First-principles data

## MgZn5S4Se2 (P3m1), at 2 GPa
hybrid DFT (HSE06) results
average volume per atom: 21 Å³ per atom

## In3Al2P3As2 (R3m), ε_biax = -1.2% in the (0001) plane
DFT (PBEsol) results
average volume per atom: 24 Å³ per atom

## Ti2FePdSb2 (I-42d), at 5 GPa
DFT (PBEsol) results
average volume per atom: 17 Å³ per atom

## VPtPdCu (F-43m)
r2SCAN+rVV10 results
average volume per atom: 14 Å³ per atom